Task: estimate the r²SCAN+U result for CsCoF<sub>4</sub> in P4/mbm.
Answer: magnetic moment per atom 0.00 μ_B/atom

Task: estimate the GGA-PBE result for LaHfNbO<sub>6</sub> in C2.
Answer: V/N 14.2 A^3/atom